With PET-OMAD-S (machine-learned potential), we obtain for In3AsSb2 (space group Imm2) (remark: without LO-TO splitting) a maximum zone-center phonon frequency (no LO-TO splitting) of 208 cm-1. With PET-MAD-S 1.6 (machine-learned potential), we obtain for MgZnO2 (space group P-3m1) (+2.4% uniaxial strain along [11-20]) (remark: without LO-TO splitting) a maximum zone-center phonon frequency (no LO-TO splitting) of 662 cm-1. Calculations on orthorhombic ruthenium diboride (+2% axial strain along [001] at fixed cross-section) with MACE-MPA-0 (machine-learned potential) (remark: without LO-TO splitting) yield a maximum zone-center phonon frequency (no LO-TO splitting) of 684 cm-1. With r2SCAN meta-GGA, we obtain for hexagonal Li3P (space group P63/mmc) (+3% biaxial strain in the (0001) plane, other dimensions held) (remark: without LO-TO splitting) a maximum zone-center phonon frequency (no LO-TO splitting) of 488 cm-1. With r2SCAN meta-GGA, we obtain for ThOs₂Si₂ (space group I4/mmm) (uniaxially strained by -1.5% along [001]) (remark: without LO-TO splitting) a maximum zone-center phonon frequency (no LO-TO splitting) of 422 cm-1. With PET-OMAD-S (machine-learned potential), we obtain for Li₂BaGa₂ (space group I4/mmm) (remark: without LO-TO splitting) a maximum zone-center phonon frequency (no LO-TO splitting) of 293 cm-1. Calculations on scandium orthotantalate (space group Pnc2) (+1.6% axial strain along [001] at fixed cross-section) with DFT (PBEsol) (remark: without LO-TO splitting) yield a maximum zone-center phonon frequency (no LO-TO splitting) of 829 cm-1. Calculations on Ti₂AgIn (space group P4mm) (uniaxially strained by +1% along [100]) with PET-OMat-S (machine-learned potential) (remark: without LO-TO splitting) yield a maximum zone-center phonon frequency (no LO-TO splitting) of 271 cm-1. Calculations on HfTiSi (space group F-43m) with PET-OMat-S (machine-learned potential) (remark: without LO-TO splitting) yield a maximum zone-center phonon frequency (no LO-TO splitting) of 243 cm-1. Calculations on Ti2TaNbSe8 (space group C2/m) with SevenNet-0 (machine-learned potential) (remark: without LO-TO splitting) yield a maximum zone-center phonon frequency (no LO-TO splitting) of 274 cm-1. With DFT (PBE), we obtain for TaGe (space group F-43m) (remark: without LO-TO splitting) a maximum zone-center phonon frequency (no LO-TO splitting) of 234 cm-1. With SevenNet-l3i5 (machine-learned potential), we obtain for SrTiN₂ (space group P-6m2) (remark: without LO-TO splitting) a maximum zone-center phonon frequency (no LO-TO splitting) of 609 cm-1. Calculations on hafnium germanate (space group Cmmm) (under +3.6% shear between [001] and [100]) with MACE-MPA-0+D3(BJ) (machine-learned potential) (remark: without LO-TO splitting) yield a maximum zone-center phonon frequency (no LO-TO splitting) of 783 cm-1. With PET-OMat-S (machine-learned potential), we obtain for Sc₃Ta₃Cd₂ (space group P-4m2) (remark: without LO-TO splitting) a maximum zone-center phonon frequency (no LO-TO splitting) of 220 cm-1. Calculations on KInSn (space group F-43m) with PET-OMAD-S (machine-learned potential) (remark: without LO-TO splitting) yield a maximum zone-center phonon frequency (no LO-TO splitting) of 168 cm-1. Calculations on sodium indate (space group R-3m) with DFT (PBEsol) (remark: without LO-TO splitting) yield a maximum zone-center phonon frequency (no LO-TO splitting) of 532 cm-1.